Calculations on the gas-phase dissociative ionization e⁻ + ZnCl(NEt2) → Zn(NEt2)⁺ + Cl + 2 e⁻ with r2SCAN-D4//ωB97X-D3(BJ) (remark: not checked against measurements) yield a thermochemical reaction threshold ΔE(0 K) of 11.60 eV. With PBE0-D3(BJ)//ωB97X-D3(BJ), we obtain for the gas-phase dissociative ionization e⁻ + SiF4(NHMe2) → SiF3(NHMe2)⁺ + F + 2 e⁻ (remark: not checked against measurements) a thermochemical reaction threshold ΔE(0 K) of 11.68 eV.